Calculations on Fe4B3 (001) (space group C2/c, #15) (d_slab = 7.5 Å) with PBE yield an E_surf of 3.33 J/m^2. With RPBE, we obtain for the (001) surface of AuBe (space group P213) (7.0 Å film) (remark: doubtful: it includes the strain energy of another functional's geometry) an E_surf of 1.16 J/m^2. Calculations on In3Ni2 (0001) (space group P-3m1, #164) (d_slab = 15.9 Å) with PET-OMat-S (machine-learned potential) yield an E_surf of 0.95 J/m^2. Calculations on alpha-cristobalite germanium oxide (100) (d_slab = 5.0 Å) with PBE yield an E_surf of 0.45 J/m^2. With PBEsol, we obtain for Mo2WSi6 (001) (space group Immm, #71) (d_slab = 19.2 Å) an E_surf of 2.92 J/m^2. Calculations on the (110) surface of L10 NiFe (space group P4/mmm) (8.8 Å film) with RPBE (remark: doubtful: it includes the strain energy of another functional's geometry) yield an E_surf of 2.42 J/m^2. With PBE, we obtain for ordered In0.2Ga0.4Al0.4Sb (11-20) (space group R3m, #160) (d_slab = 8.9 Å) an E_surf of 0.42 J/m^2. Calculations on L10 CuAu (110) (space group P4/mmm, #123) (d_slab = 8.2 Å) with PBE yield an E_surf of 1.10 J/m^2. Calculations on the (110) surface of zinc-blende InP (space group F-43m) (6.2 Å film) with MACE-MPA-0 (machine-learned potential) yield an E_surf of 0.57 J/m^2. When it is measured, the surface energy is 0.86 J/m² (single crystal, (110) face, indentation bend fracture). With PET-OMAD-S (machine-learned potential), we obtain for the (11-20) surface of In3Ga2P4As (space group R3m) (8.2 Å film) an E_surf of 0.63 J/m^2. With PET-MAD-S 1.6 (machine-learned potential), we obtain for the (001) surface of rock-salt TiN (space group Fm-3m) (17.0 Å film) an E_surf of 1.31 J/m^2. Calculations on AgLiF4 (001) (space group P2_1/c, #14) (d_slab = 4.0 Å) with rev-vdW-DF2 (remark: doubtful: it includes the strain energy of another functional's geometry) yield an E_surf of 0.34 J/m^2. Calculations on the (110) surface of Se (space group Pbam) (14.5 Å film) with r2SCAN+D4 (remark: doubtful: it includes the strain energy of another functional's geometry) yield an E_surf of 0.02 J/m^2. As measured, Se (P3121) has a mean surface energy of 0.291 J/m² (sessile drop). With r2SCAN, we obtain for the (11-20) surface of Ti2VCN2 (space group P3m1) (5.9 Å film) (remark: doubtful: it includes the strain energy of another functional's geometry) an E_surf of 3.02 J/m^2. With PBE, we obtain for the (11-20) surface of CuInSSe (space group R3m) (4.0 Å film) an E_surf of 0.21 J/m^2. With PET-OMat-S (machine-learned potential), we obtain for L10 GaTi (110) (d_slab = 3.9 Å) an E_surf of 1.34 J/m^2. With CHGNet 0.3.0 (machine-learned potential), we obtain for Ti2CSn MAX phase (11-20) (d_slab = 4.8 Å) an E_surf of 1.51 J/m^2. Calculations on HfSnO4 (110) (space group I4_1md, #109) (d_slab = 9.7 Å) with revTPSS (remark: doubtful: it includes the strain energy of another functional's geometry) yield an E_surf of 1.34 J/m^2. Calculations on IrRu (001) (space group Pmmn, #59) (d_slab = 19.0 Å) with revPBE (remark: doubtful: it includes the strain energy of another functional's geometry) yield an E_surf of 3.30 J/m^2. Calculations on ordered W0.5Mo0.5Si2 (100) (space group C2/m, #12) (d_slab = 3.9 Å) with PBE yield an E_surf of 2.33 J/m^2. Calculations on the (100) surface of CaCo2P2 (space group I4/mmm) (3.9 Å film) with revPBE (remark: doubtful: it includes the strain energy of another functional's geometry) yield an E_surf of 1.39 J/m^2. With PBEsol, we obtain for ordered In0.8Al0.2As (11-20) (space group R3m, #160) (d_slab = 6.4 Å) an E_surf of 0.61 J/m^2. With PBE, we obtain for InSc5N6 (100) (space group C2/m, #12) (d_slab = 13.7 Å) an E_surf of 1.17 J/m^2. With PET-OMat-S (machine-learned potential), we obtain for ordered Hf0.75Zr0.25 (11-20) (space group P-6m2, #187) (d_slab = 4.8 Å) an E_surf of 1.68 J/m^2.